Computed values

We ran r2SCAN+rVV10 on scheelite strontium tungstate (I41/a) and found that its net spin moment is 0.00 μB per atom.

When wurtzite-stannite Cu2HgGeS4 (Pmn21) is calculated with r2SCAN+rVV10, the net spin moment is 0.00 μB per atom.